DFT (PBEsol) predicts that a slab model of the (010) surface of CoFe2Mn3 (approximately 8 Å thick, indexed in the ordered unit cell, with Pt on the outermost Mn sites) (remark: doubtful: the cells may be in different spin or electronic states, so their differences needn't come from the stated change) has a spin polarization P close to the Fermi level of -6.89 % and a highest spin magnetic moment among all atomic sites of 2.919 μ_B. AM05 predicts that T′-La4Ni3O8 has a spin polarization P close to the Fermi level of -17.17 % and a highest spin magnetic moment among all atomic sites of 0.252 μ_B.